Calculated properties

With r²SCAN, we obtain for cleavage fracture on a (0001) plane decorated with Cu_Ru substitutional defects in Ru (P63/mmc) (copper sheet concentration 15.79/nm², equivalent to 1 in each primitive planar cell, neutral supercell, split at an interlayer distance of 2.13 Å) (remark: not checked against measurements) a change in rigid work of separation per Cu atom relative to the pure crystal of -0.77 eV, an ideal cleavage strength (rigid separation) of 26.3 GPa and a peak traction change Δσ_max/σ_max,0 relative to the pure crystal of -31.9 %.